{"formula": "ZrMnSi2", "sg": "No. 71", "xc": "PBEsol", "formation energy [eV per atom]": -0.77}
{"formula": "shandite-type Ni3Sn2S2", "xc": "r²SCAN", "formation energy [eV per atom]": -0.39}
{"formula": "MnCuGa", "sg": "No. 194", "case": "(10-12) slab", "xc": "r²SCAN", "surface energy [J/m²]": 1.32}
{"formula": "ErBiO3", "sg": "R3c", "xc": "HSE06, on the structure from r²SCANh", "electronic permittivity in HSE06": 4.52}